compound, symmetry, system, theory, result
InNb2S4, Imm2, -, r²SCAN+rVV10, magnetic moment 0.0 μB per atom
CsMo6Te7, R-3, -, r²SCAN+rVV10, elongation of the equilibrium shape 1.72; flatness of the equilibrium shape 1; share of the equilibrium shape on its main form of face 73 %; mean surface energy of the equilibrium shape 0.34 J/m²; formation energy of a 5 nm particle -0.371 eV per atom; sphericity of the equilibrium shape 0.86
ScGeTe3, R-3, -, r²SCAN+rVV10, volume 31 Å³ per atom
LiSr2InGe2, Pnma, -, r²SCAN+rVV10, magnetic moment 0.0 μB per atom
pentaniobium trisilicide (Nb5Si3), I4/mcm, (3 0 1)-oriented surface, r²SCAN, surface energy 2.5 J/m²
(0001)-oriented BaCu4As2 surface, R-3m, -, GGA-PBEsol, surface energy 0.9 J/m²
CuMg2GaSe4, I-42m, (101) surface, r²SCAN, surface energy 0.5 J/m²
barium metatantalate (BaTa2O6), P-31m, (0001)-oriented surface, r²SCAN, surface energy 0.7 J/m²